Task: estimate the r2SCAN meta-GGA result for KTl₃Cr₂V₂Cl₁₀F₂ (space group P1).
Answer: ΔE_f -1.71 eV/atom